{"formula": "polar orthorhombic HfO2", "sg": "Pca21, No. 29", "case": "Al substitutional on Hf complexed with an Y substitutional on Hf", "xc": "HSE06", "remark": "the host may rearrange around Al_Hf–Y_Hf(+2); the host may rearrange around Al_Hf(+1); the host may rearrange around Y_Hf(+1)", "binding energy (positive if they attract) (Fermi level at the host's own trapped hole's level) [eV]": 1.40}